Computed values

formula; symmetry; system; functional; remark; result
an extra Mo atom in amorphous GeO2; -; charge 0, mean over cells; r2SCAN; "not checked against measurements; a learned potential made the glass; an electronic state is unsure; a saddle is unconfirmed; a lower path may be missing; charge or spin leaves the guest in some cells"; barrier to diffuse 10 Å from its lowest-energy site 6.99 eV
amorphous SiO2 with 4.1 OH/nm²; -; "reaction O-H* + Ru(EtCp)(NC4H4) → O-Ru(EtCp)* + pyrrole (Ru(EtCp)(NC4H4) = (ethylcyclopentadienyl)(pyrrolyl)ruthenium) at a full inhibitor layer of bis(dimethylamino)dimethylsilane (bound by SiMe2(NMe2)2 + H* → SiC4H12N* + C2H7N; 2.1 per nm²), supercell area 1.45 nm², p_gas = 10 Pa"; transition-state theory on optB88-vdW//r²SCAN+rVV10; "not checked against measurements; one patch of a glass that a learned potential made; the slab has a lower form; with estimated vibrations"; "Arrhenius activation energy of the gaseous product's desorption step, 250 °C 0.82 eV; log10 k in s⁻¹ for the product desorption step at 250 °C 9.8"
indium gallium zinc oxide; P2/m; W–vacancy complex (WIn–VGa), Ga and Zn ordered in rows, charge +2, spin 1, on the In site with 6 O at a mean 2.19 Å, about C1 symmetry, nucleus: O with 2 Ga at 1.89 to 2.17 Å and 2 Zn at 1.98 to 1.99 Å, 4.27 Å from the atom with the most spin; PBEsol on HSE06 geometries; the sign means little, as η is near 1; CQ(¹⁷O) 2.95 MHz
diamond cubic elemental silicon; -; substitutional Co atom (CoSi), charge state +1, free-carrier scattering neglected, defect concentration 1 × 10²⁰ cm⁻³; r²SCAN + T-matrix and Boltzmann transport; this method missed its lab check on dopants that give free carriers; "κL (300 K, boundary MFP 20 nm) 13.1 W m⁻¹ K⁻¹; κL (300 K, boundary MFP 100 nm) 25.8 W m⁻¹ K⁻¹; κL (300 K, boundary MFP 1000 nm) 44.6 W m⁻¹ K⁻¹"
reaction MoH2Cp2* → MoHCp2* + H* on Mo(110) precovered with 11.4 NH per nm²; -; lateral cell area: 1.75 nm²; rev-vdW-DF2; -; "stretched Mo-H bond length in the TS geometry (bond breaking) 2.48 Å; abs(ν_imag) at the TS, rigid slab 160 cm⁻¹; net Bader charge of the adsorbate at the transition state -0.88 e; change in forward activation energy on including zero-point energy -0.15 eV"
bare Ru(0001) slab; -; "reaction HfCp(NMe2)3 → Hf(C5H5)(NMe2)2* + NMe2* (HfCp(NMe2)3 = (cyclopentadienyl)tris(dimethylamido)hafnium) at a full inhibitor layer of CF3COOH (bound by CF3COOH → C2O2F3* + ½ H2; 6.3 per nm²), less one molecule per cell,, slab cell with a surface area of 1.57 nm²"; rev-vdW-DF2//r²SCAN+rVV10; "not checked against measurements; the inhibitors move aside, over an unknown barrier"; reaction energy from the separated reactants to the adsorbed products 1.27 eV
amorphous Ta2O5 with 4.7 OH/nm²; -; "bis(ethylcyclopentadienyl)ruthenium adsorbed on a full inhibitor layer of bis(dimethylamino)dimethylsilane (bound by SiMe2(NMe2)2 + H* → SiC4H12N* + C2H7N; 3.1 per nm²), supercell area 1.27 nm², p_gas = 10 Pa"; transition-state theory on HSE06-D3(BJ)//r²SCAN+rVV10; "not checked against measurements; one patch of a glass that a learned potential made; the slab has a lower form; with estimated vibrations"; log10 of the equilibrium fractional coverage by the intact molecule at 250 °C, ignoring reactions -8.9
Cu adatom on a free-standing GaS monolayer containing a single top-layer S vacancy; -; -; RPBE on r²SCAN+rVV10 geometries; "not checked against measurements; a trap on the path costs more to leave; from below, a trap on the path costs more to leave; leaving the opening costs more"; "Ea for penetration of the sheet from above, from the landing site 1.48 eV; out-of-plane diffusion barrier across the sheet from the bottom side, from the landing site 0.69 eV"